DFT results

crystal	symmetry	case	theory	remark	result
CaVₓTi₁₋ₓO₃ (x = 0.375)	Pnma, No. 62	chemically disordered alloy	r²SCAN+U	-	average V–O bond length 1.94 Å; average Ti–O bond length 1.96 Å
NpPt(110) surface	Cmcm, No. 63	top layer Pt, then Np	r2SCAN	-	work function 3.79 eV
Y₂Mg(001) surface	Cmcm, No. 63	top layer Y₂Mg, then Y₂Mg	r2SCAN	-	work function 3.45 eV
CaWO4	I41/a	Li on Ca's site	r²SCAN with HSE06 band edges	further charges may be stable	emission linewidth at 300 K for electron capture by the 0 charge state 0.64 eV
GaN	-	nitrogen self-interstitial (Nᵢ)	HSE06	-	zero-phonon line for hole capture in charge state 0 2.00 eV; E_rel (h⁺ capture at q = 0) 1.00 eV; average vibrational quantum for hole capture by a center of charge 0 94 meV; classical nonradiative hole-trapping barrier (defect charge 0 before capture) 0.25 eV; PL band maximum ħω_max for radiative capture of a VBM hole in charge state 0 0.99 eV; PL band width W(300 K) for hole capture by the 0 state 0.74 eV
monoclinic Gd₂O₃(100) surface	C2/m, No. 12	top layer GdO, then O and, on the other side, top layer O, then Gd	r2SCAN	-	average surface energy 1.21 J m⁻²; E − E_VBM of occupied surface states 0.27 eV; empty surface state depth below EC 0.65 eV; average of the principal surface stresses (mean of both faces, tension positive) 0.8 N/m
Zn₄Se₃S	R3m, No. 160	holmium-on-zinc substitution (HoZn), at (0, 0, 0.74) on Wyckoff site 3a, growth optimized to form this defect	r²SCAN with HSE06 band edges	-	defect formation energy at the valence band maximum (q = +1) -0.41 eV; defect formation energy at the valence band maximum (q = 0) 2.04 eV; defect formation energy at the valence band maximum (q = -1) 4.98 eV
SrCuBi	P6₃/mmc, No. 194	La as a dilute alloying solute	r²SCAN+rVV10	it replaces Sr	solution energy at the solubility limit 0.89 eV; solute misfit volume -5.2 Å³ per solute atom
BaSr₃Ti₄O₁₂(110) surface	I4mm, No. 107	top layer half a layer of O, then Sr₂Ti₂O₂, from the bulk band edges	HSE06	-	IP 7.09 eV
LaV₃O₉	P2₁/m, No. 11	oxygen self-interstitial (Oᵢ), in the growth regime where the defect forms most readily	r²SCAN with HSE06 band edges	further charges may be stable	defect formation energy at mid-gap 2.21 eV
Ba₅Si₂N₆	P2₁2₁2₁, No. 19	missing silicon atom (VSi), on the 4a site, fractional coordinates 0.19, 0.38, 0.15	HSE06	-	(+4/+2) level relative to the valence band maximum 0.46 eV; (+4/+2) level's depth below the conduction band minimum 2.01 eV
Y2GaTe	Cmcm	(101) surface, ending in Y2GaTe over Y2GaTe	r²SCAN+rVV10	-	change in distance of the outermost Ga atoms from the slab midplane on relaxation -0.14 Å; change in distance of the outermost Y atoms from the slab midplane on relaxation -0.16 Å; change in distance of the outermost Te atoms from the slab midplane on relaxation 0.29 Å